Simulation summary

clinopyroxene cobalt metagermanate, (001) surface plane, 4.9 Å thick film | DFT-PBEsol | electron affinity 5.02 eV
CdCl2 (cadmium dichloride) in No. 166, ultrathin sheet, 3 layers thick | vdW-DF-cx | electron affinity 4.35 eV
Ca2ZnNAs in P21/m, (100) surface, 12.7 Å film | DFT-PBEsol | electron affinity 1.85 eV
Mg2ZnO3 in Cmc21, (100) surface, 14.7 Å film | DFT-HSE06 | electron affinity 2.35 eV
LaZnPS in R-3m, (11-20) surface, 10.8 Å film | DFT-r2SCAN | electron affinity 2.71 eV
K2VCl3F in No. 71, (010) surface plane, 7.3 Å thick film | DFT-r2SCAN (remark: not the ground state) | electron affinity 1.98 eV
Tl2HgSnTe4 in No. 121, (100) surface plane, 16.8 Å thick film | DFT-PBEsol | electron affinity 4.73 eV
BaCdO2 in No. 62, (001) surface plane, 17.9 Å thick film | DFT-PBEsol | electron affinity 4.14 eV
In2PbF4 in No. 139, ultrathin sheet, 1-layer-thick film | HISS+SOC | electron affinity 2.46 eV
MgBe2Zn2S5 in R3m, (11-20) surface, 5.5 Å film | DFT-HSE06 | electron affinity 3.23 eV
InGaTe3 in No. 9, (010) surface plane, 12.8 Å thick film | DFT-PBEsol | electron affinity 4.34 eV
Pb4CdS5 in No. 71, (100) surface plane, 8.2 Å thick film | HSE12s | electron affinity 3.09 eV
MgAgCl3 in No. 148, (11-20) surface plane, 9.7 Å thick film | DFT-r2SCAN | electron affinity 3.81 eV
anticotunnite dilithium sulfide, (010) surface plane, 3.8 Å thick film | rSCAN | electron affinity 1.55 eV
GeAs2Te4 in No. 166, ultrathin sheet, 2 layers thick | DFT-r2SCAN | electron affinity 4.30 eV
Hg2ZnTe3 in Cc, (010) surface, 13.5 Å film | DFT-PBEsol | electron affinity 4.29 eV
MgCdZnTe3, film, in (010) orientation,, film thickness ~9 Å, plane indexed on the ordered lattice, Se replacing the outermost Te atoms | DFT-r2SCAN | electron affinity 3.75 eV
Rb2PdO2 in No. 36, (010) surface plane, 11.2 Å thick film | WC | electron affinity 0.62 eV
WSTe in No. 160, ultrathin sheet, 4 layers thick | HISS (remark: doubtful) | electron affinity 2.99 eV
SrCu2SiS4 in No. 121, (100) surface plane, 15.3 Å thick film | DFT-HSE06 | electron affinity 3.05 eV
As2O3 (arsenious oxide), ultrathin sheet | r²SCAN+D3(BJ) | electron affinity 2.12 eV
Ag2HgGeSe4 in No. 121, (100) surface plane, 8.8 Å thick film | r²SCAN+D3(BJ) | electron affinity 5.16 eV
VTaO4 in P21/c, (001) surface, 10.0 Å film | r²SCAN+D3(BJ) | electron affinity 4.41 eV
In3Al2N2P3 in No. 44, (100) surface plane, 5.6 Å thick film | HSE12s | electron affinity 4.26 eV
BaMgS2 in No. 62, (001) surface plane, 6.9 Å thick film | DFT-PBEsol | electron affinity 3.65 eV
InGaS2 in No. 186, ultrathin sheet, 2 layers thick | HSE06@PBE (remark: doubtful) | electron affinity 4.54 eV
B5As3Sb2 in No. 5, (100) surface plane, 11.7 Å thick film | r²SCAN+D3(BJ) | electron affinity 5.02 eV
Y2PdGe in Amm2, (010) surface, 3.9 Å film | DFT-r2SCAN | electron affinity 1.93 eV
Rb2TlBr3 in No. 71, (001) surface plane, 21.5 Å thick film | r²SCAN+rVV10 | electron affinity 1.14 eV
SrGeN2 in I-42d, (110) surface, 6.0 Å film | DFT-r2SCAN | electron affinity 2.09 eV
MgTeMoO6 in P21212, sheet, 2 layers | optB88-vdW | electron affinity 5.06 eV
KCuTe, film, in (11-20) orientation,, thickness ≈ 11 Å, indices referred to the ordered cell | DFT-PBEsol | electron affinity 2.67 eV